Computed values

crystal, symmetry, method, τe at 2 eV (G₀W₀) [fs], electron IMFP at 2 eV (G0W0) [nm], electron IMFP at 5 eV (G0W0) [nm], hot-hole lifetime at 2 eV (G0W0) [fs], inelastic scattering length of holes at 2 eV in the G0W0 approximation [nm]
Hf2Pd, I4/mmm, G0W0@r2SCAN, 7.4, 2.4, 0.7, 3.2, 1.5
HfTaC2, R-3m, G0W0@r2SCAN, 10.5, 8.6, 1.83, 17.7, 13.0